Task: estimate the ωB97M-V//ωB97X-D3(BJ) result for the gas-phase dissociation InMe(SMe)⁺ → In(SMe)⁺ + CH3 (remark: not checked against measurements).
Answer: reaction energy for dissociation at 0 K 2.45 eV

Task: estimate the HSE06 on r²SCAN geometries result for an O atom (bonded to 3 In and 1 Ga; 3.34 Å from the defect) at interstitial H (charge +1; as a hydroxyl; nearest metals In at 2.7 Å, In at 2.7 Å, In at 2.9 Å, Ga at 2.9 Å and In at 3.0 Å) in amorphous In-Ga oxide (In:Ga = 1:1) (remark: such values missed their lab check; a learned potential made the glass).
Answer: ¹⁷O QCC (C_Q) -1.94 MHz

Q: What does transition-state theory on rev-vdW-DF2//r²SCAN+rVV10 give for the reaction CoCp2 → Co(C5H5)* + C5H5* (CoCp2 = bis(cyclopentadienyl)cobalt) at a full inhibitor layer of acetylacetone (enol) (bound by Hacac → C5H7O2* + ½ H2; 2.7 per nm²) on bare (0001) face of cobalt (cell footprint 1.47 nm², gas pressure set to 10 Pa) (remark: not checked against measurements; a structure isn't fully relaxed; a surface atom is drawn up, over an unknown barrier; from a constrained structure, not a true saddle; the inhibitors move aside, over an unknown barrier; with estimated vibrations)?
A: The decadic logarithm of the rate coefficient in s⁻¹ for reaction out of the adsorbed state at 250 °C is -37.0.

Q: What does LAK on r²SCAN geometries give for an In atom (bonded to 5 O; to 6 O without the defect; 2.50 Å from the defect) at an O vacancy (charge +2; the missing O was bonded to 4 In; nearest metals In at 2.3 Å, In at 2.5 Å, In at 2.6 Å, In at 2.7 Å and Zn at 3.2 Å) in amorphous indium-zinc oxide (5:1 In:Zn) (remark: such values missed their lab check, which had only other elements; a learned potential made the glass)?
A: The quadrupole coupling constant C_Q of ¹¹⁵In is -123 MHz.

Task: estimate the rev-vdW-DF2//r²SCAN+rVV10 result for the reaction O-H* + AlMe2(OiPr) → O-AlMe(OiPr)* + CH4 (first ligand exchange) on hydroxylated monoclinic HfO2(-111), with 2.3 terminal OH and 2.3 bridging OH per nm² (1.31 nm² supercell) (remark: not checked against measurements).
Answer: pre-reaction adsorption energy (negative = energetically favorable) -2.83 eV, ΔE_rxn (separated reactants → separated products) -3.84 eV, ΔE from infinitely separated reactants to infinitely separated products for the best of the sites tested -3.94 eV, ΔE (separated reactants → adsorbed products, before desorption) -4.10 eV and energy change on desorption of the product molecule (adsorbed → gas) 0.25 eV

Task: estimate the r²SCAN+rVV10//rev-vdW-DF2 result for the reaction Ru(chd)(CO)3* → Ru(CO)3* + chd* on Ru(0001) precovered with 3.8 NH per nm² (1.59 nm² cell, chd: 1,3-cyclohexadiene) (remark: the same calculation in rev-vdW-DF2 missed its lab check on clean surfaces' barriers; the barrier may be too high, as the path starts above the reactants' lowest state; only an estimate, as no saddle converged).
Answer: E_a from the adsorbed reactant 2.47 eV and apparent activation energy relative to the gas-phase reactant -1.32 eV

Task: estimate the r2SCAN result for cleavage fracture on (110) planes in IrAl (Pm3̄m) (separated between two adjacent mixed Ir–Al layers, originally 2.12 Å apart).
Answer: rigid decohesion energy at an opening of 1.4 Å 3.431 J/m2, rigid decohesion energy at an opening of 1.9 Å 3.979 J/m2, rigid decohesion energy at an opening of 2.6 Å 4.276 J/m2, rigid decohesion energy at an opening of 3.6 Å 4.399 J/m2 and rigid separation energy in the large-separation limit 4.432 J/m2

Q: What does PBE0-D3(BJ) give for the gas-phase reaction Co(MeCp)(C2H4)2 + NH3 → Co(NH2)(C2H4)2 + MeCpH (remark: not checked against measurements; the products need a change of spin; the barrier from the reactants' complex may be much higher)?
A: The H_TS − ΣH(separated reactants) at 298 K, one step is 164.9 kJ mol⁻¹ and the entropy of the transition state relative to the separated reactants at 298 K and 1 bar, single step is -122 J/(mol K).

Q: What does LDA give for Hf-alloyed anatase TiO₂ with 1 Hf on the Ti sublattice per 8 formula units ((101) film at +2% biaxial strain, space group P1, the ideal anatase cell's axes) (remark: not checked against measurements; includes local shifts around the defects)?
A: The avg. Ti polar shift ∥ a is 0.006 Å, the average polar displacement of Ti along b is 0.003 Å and the polar displacement parallel to c averaged over titanium sites is 0.002 Å.

Q: What does r²SCAN+rVV10 give for an unsupported (001) thin film of brookite-phase TiO₂ with 4 cation layers (indices defined for lattice constants 9.2, 5.4, 5.1 Å, nothing adsorbed) (remark: not checked against measurements)?
A: The surface energy γ (mean of both faces) is 1.40 J/m2 and the absolute vacuum-level difference between the two surfaces is 0.00 eV.

Q: What does r²SCAN+rVV10//rev-vdW-DF2 give for the reaction SiH3F* → SiH2F* + H* on Si-terminated NbSi2(10-12) (remark: the same calculation in rev-vdW-DF2 missed its lab check)?
A: The E_a from the adsorbed reactant is 0.06 eV and the apparent activation energy relative to the gas-phase reactant is -1.03 eV.

Task: estimate the HSE06-D3//r²SCAN+rVV10 result for EtI adsorbed on β-Si3N4(0001) with 6.0 NH2 and 6.0 NH per nm² (non-dissociative adsorption, θ = 0.67 nm⁻²) (remark: not checked against measurements).
Answer: adsorption energy (negative if bound) -0.53 eV